First-principles data

We ran TASK on r2SCAN geometries on Pb-doped In₂O₃ (Ia-3, 9.5×10²⁰ cm⁻³, 3.12% of In sites substituted) (periodic array of neutral dopants, site beside 6 O, at the undoped r2SCAN lattice, site symmetry 2, no spin-orbit coupling) (remark: not checked against measurements; another form is close in energy, and other methods may prefer it; its carriers are neither clearly free nor bound) and found that its theoretical mean energy of the majority-spin Pb s level in the gap relative to the VBM is 2.61 eV, its theoretical bottom of the majority-spin Pb s level in the gap above the valence band edge is 2.45 eV, its theoretical E_top(Pb s, majority spin, in gap) − E_VBM is 2.69 eV, its fractional occupation of the majority-spin Pb s level within the gap is 93 % and its Pb weight of the majority-spin Pb s gap level is 34 %.